First-principles data

compound, symmetry, case, theory, remark, calculated Eg (direct) [eV], expt.
Pb3SnMgTe5, "R3m, No. 160", -3% [11-20] uniaxial strain, N12-SX, -, 1.133, -
CuBiS2, "I-42d, No. 122", -, DFT-LDA, doubtful: the gap is so narrow that the bands may be crossed or inverted, 0.262, CuBiS2 (Pnma): band gap 1.65 eV
HgZnO2, "R-3m, No. 166", "(10-10) biaxial strain, ε = -0.8%", SCAN, doubtful: a label or description may not fit the structure that was computed, 1.281, -
MgCdSe2, "Cm, No. 8", -, mTASK, -, 3.415, -